Calculated properties

Calculations on Ta3Li2 in I4/mmm with DFT-HSE06 yield a formation energy per atom of 0.37 eV per atom.
Calculations on CaInAsO in P63mc with MS-PBEl yield an atomic volume of 22.0 Å3/atom.
With DFT-r2SCAN, we obtain for Si3CO8 in C2 a longitudinal sound speed in the polycrystalline material of 6.409 km/s, a speed of sound (shear waves, polycrystal) of 4.500 km/s and an elastic-constant Debye temperature TD of 643.2 K.
With DFT-r2SCAN, we obtain for AlNbO4 in Cmmm (+3% uniaxial strain along [100], other dimensions held) a calculated lowest direct bandgap of 1.756 eV.